[GW (G0W0 from r2SCAN)] MgCdO2 (R3m), at 4 GPa: theoretical lowest direct bandgap = 2.289 eV
[LMBJ] Hg4SnSe5 (I-4): theoretical lowest direct bandgap = 1.245 eV
[DFT (LDA)] MgGa2PbN4 (I-42m), on the lattice of MgGa2SnN4: theoretical lowest direct bandgap = 0.856 eV
[TM] Hg3TeS2 (C2): theoretical lowest direct bandgap = 1.396 eV